First-principles data

Q: What does HSE06 ΔSCF on r2SCAN+rVV10 geometries give for an O atom (in ClHInO; bonded to H and In, and to Ga of the surface; donating an H bond to O) of the adsorbed product of the step O-InCl2* + H2O → O-InCl(OH)* + HCl (earlier: InCl3 monomer binds at O-H and loses Cl as HCl) on a-InGaZnO4 (6.9 OH/nm²) (areal coverage of 0.86 per square nanometer) (remark: not checked against measurements; one small patch, and a learned potential made the glass; the surface is metastable, as it has a lower form; the product may have lower forms)?
A: The ΔBE(O 1s) vs. gas-phase H2O (reference O bonded to 2 H) is -4.09 eV.

Task: estimate the r2SCAN ΔSCF on r2SCAN+rVV10 geometries result for an O atom (in C5HF6O2; bonded to C, and to Si of the surface; one of 2 alike) of reacted hexafluoroacetylacetone (enol) (split into C5HF6O2 (on N and Si) and H (on N)) on adsorbate-free β-Si3N4(0001) (areal coverage of 0.67 per square nanometer) (remark: not checked against measurements; the surface is metastable, as it has a lower form; other products may be lower).
Answer: ΔEB(O 1s) vs. O bonded to C in gas-phase Hhfac -1.27 eV, initial-state part of the O 1s shift (relative to O bonded to C in gaseous Hhfac) -0.21 eV and screening (final-state) part of the O 1s binding-energy shift vs. O bonded to C in gas-phase hexafluoroacetylacetone -1.06 eV

Q: What does LAK ΔSCF on r2SCAN geometries give for an O atom (of a hydroxyl; neighbours In at 2.15 Å (which has 5 O), In at 2.38 Å (4 O); H at 0.968 Å; 0.97 Å from the defect) at interstitial H (charge -1; as a hydroxyl; nearest metals In at 2.8 Å, In at 2.8 Å, In at 3.0 Å, In at 3.0 Å and In at 3.2 Å) in amorphous indium-gallium oxide (2:1 In:Ga) (remark: a learned potential made the glass; metals trap two of the electrons, and in HSE06 such forms are almost never as stable as charge +1; includes a lasting rearrangement of the glass; without the cell's charged background, about 0.2 eV higher per unit of positive charge)?
A: The O 1s binding energy relative to the average for oxygen in the defect-free film is 0.65 eV.

Q: What does r2SCAN ΔSCF give for an O atom (of a hydroxyl; neighbours Zn at 2.04 Å (which has 4 O), Ga at 2.15 Å (5 O), In at 2.31 Å (5 O); H at 0.967 Å; 0.97 Å from the defect) at interstitial H (charge -1; as a hydroxyl; nearest metals Zn at 2.5 Å, Zn at 2.6 Å, Ga at 2.7 Å, In at 2.7 Å and In at 2.8 Å) in non-crystalline In–Ga–Zn oxide with [In]:[Ga]:[Zn] = 5:1:6 (remark: a learned potential made the glass; it may ionize in a larger cell; metals trap two of the electrons, and in HSE06 such forms are almost never as stable as charge +1; includes a lasting rearrangement of the glass; without the cell's charged background, about 0.2 eV higher per unit of positive charge)?
A: The O 1s binding energy relative to the average for oxygen in the defect-free film is 1.55 eV.